{"compound": "(110)-oriented cubic gallium(III) antimonide surface", "system": "4.3 Å slab", "method": "GGA-PBEsol", "⟨dNN⟩ [Å]": 2.606, "slab thickness between the outermost nuclei [Å]": 2.749, "shortest interatomic contact [Å]": 2.606}
{"compound": "(100)-oriented In₃Ga₂P₅ surface", "space_group": "I4̄m2, tetragonal", "system": "4.1 Å slab", "method": "GGA-PBE", "⟨dNN⟩ [Å]": 2.415, "slab thickness between the outermost nuclei [Å]": 3.071, "shortest interatomic contact [Å]": 2.303}
{"compound": "vacancy-ordered double perovskite Cs2TeCl6", "space_group": "Fm-3m", "system": "(111) surface, 12.5 Å film", "method": "GGA-PBE", "⟨dNN⟩ [Å]": 2.824, "slab thickness between the outermost nuclei [Å]": 9.253, "shortest interatomic contact [Å]": 2.554}
{"compound": "Ta₂Nb₂SSe₇", "space_group": "Cm, monoclinic", "system": "2D sheet, layer count 2", "method": "PBE+D3(BJ)", "⟨dNN⟩ [Å]": 2.550, "geometric thickness (center to center of the outermost atoms) [Å]": 9.714, "mean interlayer spacing ⟨d⟩ [Å]": 6.319}
{"compound": "CoPd₅I₂", "space_group": "I4/mmm, tetragonal", "system": "2D sheet, 1L", "method": "rVV10", "⟨dNN⟩ [Å]": 2.756, "geometric thickness (center to center of the outermost atoms) [Å]": 7.662, "a-axis length [Å]": 4.029}
{"compound": "FeAsS", "space_group": "P21/c", "system": "(001) surface, 10.5 Å film", "method": "GGA-PBEsol", "remark": "doubtful", "⟨dNN⟩ [Å]": 2.183, "slab thickness between the outermost nuclei [Å]": 8.724, "shortest interatomic contact [Å]": 2.095}
{"compound": "(110)-oriented cubic zinc telluride surface", "system": "10.9 Å slab", "method": "GGA-PBE", "⟨dNN⟩ [Å]": 2.637, "slab thickness between the outermost nuclei [Å]": 9.113, "shortest interatomic contact [Å]": 2.613}
{"compound": "(100)-oriented Hg₅Se₂Te₃ surface", "space_group": "C2, monoclinic", "system": "10.3 Å slab", "method": "GGA-PBE", "remark": "doubtful: the cells may differ in a second way, such as a distortion that only some of them made, so their differences needn't come from the stated change", "⟨dNN⟩ [Å]": 2.614, "slab thickness between the outermost nuclei [Å]": 9.897}
{"compound": "SrFe2O3", "space_group": "Cmmm", "system": "(100) surface, 7.7 Å film", "method": "GGA-PBEsol", "⟨dNN⟩ [Å]": 1.988, "slab thickness between the outermost nuclei [Å]": 5.866, "shortest interatomic contact [Å]": 1.859}
{"compound": "(010)-oriented beta-iron monoboride surface", "system": "8.8 Å slab", "method": "GGA-PBE", "⟨dNN⟩ [Å]": 1.935, "slab thickness between the outermost nuclei [Å]": 7.306, "shortest interatomic contact [Å]": 1.763}
{"compound": "RhSi (rhodium monosilicide)", "space_group": "P2₁/c, monoclinic", "system": "(010) surface plane, 6.9 Å slab", "method": "GGA-PBE", "⟨dNN⟩ [Å]": 2.383, "slab thickness between the outermost nuclei [Å]": 5.216, "shortest interatomic contact [Å]": 2.344}
{"compound": "(112̄0)-oriented MgZnO₂ surface", "space_group": "P3m1, trigonal", "system": "6.5 Å slab", "method": "GGA-PBEsol", "⟨dNN⟩ [Å]": 1.908, "slab thickness between the outermost nuclei [Å]": 4.925, "shortest interatomic contact [Å]": 1.868}
{"compound": "(112̄0)-oriented PbSnSSe surface", "space_group": "R3m, rhombohedral", "system": "4.3 Å slab", "method": "GGA-PBE", "⟨dNN⟩ [Å]": 2.694, "slab thickness between the outermost nuclei [Å]": 2.097, "shortest interatomic contact [Å]": 2.625}
{"compound": "(100)-oriented ZrNiGe₂ surface", "space_group": "Pmn2₁, orthorhombic", "system": "7.9 Å slab", "method": "GGA-PBE", "⟨dNN⟩ [Å]": 2.500, "slab thickness between the outermost nuclei [Å]": 6.169, "shortest interatomic contact [Å]": 2.342}
{"compound": "(001)-oriented NbPdSi surface", "space_group": "Pnma, orthorhombic", "system": "15.0 Å slab", "method": "GGA-PBE", "⟨dNN⟩ [Å]": 2.524, "slab thickness between the outermost nuclei [Å]": 13.42, "shortest interatomic contact [Å]": 2.429}
{"compound": "Ti4SiPd", "space_group": "P-6m2", "system": "(11-20) surface, 6.7 Å film", "method": "GGA-PBE", "⟨dNN⟩ [Å]": 2.560, "slab thickness between the outermost nuclei [Å]": 4.645, "shortest interatomic contact [Å]": 2.516}
{"compound": "cuprite (red copper oxide)", "system": "(111) surface plane, 9.9 Å slab", "method": "GGA-PBE", "⟨dNN⟩ [Å]": 1.869, "shortest interatomic contact [Å]": 1.842}
{"compound": "(100)-oriented KNi₂Se₂ surface", "space_group": "I4/mmm, tetragonal", "system": "7.8 Å slab", "method": "GGA-PBEsol", "⟨dNN⟩ [Å]": 2.496, "slab thickness between the outermost nuclei [Å]": 6.261, "shortest interatomic contact [Å]": 2.234}
{"compound": "(100)-oriented Hf₂GeSi₃ surface", "space_group": "C2, monoclinic", "system": "8.8 Å slab", "method": "GGA-PBEsol", "⟨dNN⟩ [Å]": 2.608, "slab thickness between the outermost nuclei [Å]": 6.688, "shortest interatomic contact [Å]": 2.554}
{"compound": "TaB (tantalum monoboride)", "space_group": "Cmcm, orthorhombic", "system": "(001) surface plane, 6.3 Å slab", "method": "GGA-PBEsol", "⟨dNN⟩ [Å]": 2.054, "slab thickness between the outermost nuclei [Å]": 4.578, "shortest interatomic contact [Å]": 1.793}
{"compound": "(010)-oriented Ti₅CN₄ surface", "space_group": "Immm, orthorhombic", "system": "8.5 Å slab", "method": "GGA-PBE", "⟨dNN⟩ [Å]": 2.045, "slab thickness between the outermost nuclei [Å]": 6.548, "shortest interatomic contact [Å]": 1.955}
{"compound": "ZrWN2", "space_group": "P-6m2", "system": "(11-20) surface, 5.5 Å film", "method": "GGA-PBEsol", "⟨dNN⟩ [Å]": 2.099, "slab thickness between the outermost nuclei [Å]": 4.328, "shortest interatomic contact [Å]": 2.035}
{"compound": "Mo₂Fe", "system": "(001)-oriented film, roughly 13 Å in thickness, a {110} face of the cubic parent, outermost molybdenum substituted with rhenium", "method": "GGA-PBE", "⟨dNN⟩ [Å]": 2.571, "geometric thickness (center to center of the outermost atoms) [Å]": 10.49, "substituent–host nearest-neighbor distance in the film [Å]": 2.542}
{"compound": "As₂Te₃ (diarsenic tritelluride)", "space_group": "C2/m, monoclinic", "system": "2D sheet, 1L", "method": "PBE+D3(BJ)", "⟨dNN⟩ [Å]": 2.732, "geometric thickness (center to center of the outermost atoms) [Å]": 6.067, "a-axis length [Å]": 3.992, "lattice parameter b [Å]": 9.972}
{"compound": "(010)-oriented InGaAlAs₃ surface", "space_group": "Cm, monoclinic", "system": "6.2 Å slab", "method": "GGA-PBEsol", "⟨dNN⟩ [Å]": 2.482, "slab thickness between the outermost nuclei [Å]": 4.733, "shortest interatomic contact [Å]": 2.434}
{"compound": "RhAl (rhodium aluminide)", "system": "(110)-oriented film, thickness ~8 Å, Zr replacing the outermost Al atoms", "method": "GGA-PBE", "⟨dNN⟩ [Å]": 2.598, "geometric thickness (center to center of the outermost atoms) [Å]": 7.114, "substituent–host nearest-neighbor distance in the film [Å]": 2.640}
{"compound": "HfTiO₄ (hafnium titanate)", "space_group": "Pmn2₁, orthorhombic", "system": "(100) surface plane, 7.8 Å slab", "method": "GGA-PBEsol", "⟨dNN⟩ [Å]": 1.846, "slab thickness between the outermost nuclei [Å]": 6.212, "shortest interatomic contact [Å]": 1.785}
{"compound": "(112̄0)-oriented Y₄AgHg₂In surface", "space_group": "R3̄m, rhombohedral", "system": "5.2 Å slab", "method": "r²SCAN", "⟨dNN⟩ [Å]": 3.038, "slab thickness between the outermost nuclei [Å]": 3.036, "shortest interatomic contact [Å]": 2.945}
{"compound": "modderite (cobalt monoarsenide)", "system": "(010) surface plane, 3.4 Å slab", "method": "GGA-PBEsol", "⟨dNN⟩ [Å]": 2.300, "slab thickness between the outermost nuclei [Å]": 2.466, "shortest interatomic contact [Å]": 2.300}
{"compound": "GeO2", "system": "(0001) film, about 10 Å thick, with S for the outermost O", "method": "GGA-PBE", "⟨dNN⟩ [Å]": 1.892, "geometric thickness (center to center of the outermost atoms) [Å]": 8.209, "substituent–host nearest-neighbor distance in the film [Å]": 2.162}
{"compound": "(112̄0)-oriented Ga₂AlSb₃ surface", "space_group": "P3m1, trigonal", "system": "6.5 Å slab", "method": "LDA", "⟨dNN⟩ [Å]": 2.630, "slab thickness between the outermost nuclei [Å]": 4.872, "shortest interatomic contact [Å]": 2.612}
{"compound": "(010)-oriented VW₂CN₂ surface", "space_group": "Amm2, orthorhombic", "system": "7.1 Å slab", "method": "GGA-PBEsol", "⟨dNN⟩ [Å]": 2.066, "slab thickness between the outermost nuclei [Å]": 5.568, "shortest interatomic contact [Å]": 1.962}